{"formula": "SrAl3Si", "sg": "I4mm", "xc": "r2SCAN meta-GGA", "reflectivity (450 nm) [%]": 58, "reflectivity (550 nm) [%]": 59, "reflectivity (633 nm) [%]": 55, "reflectivity (650 nm) [%]": 55}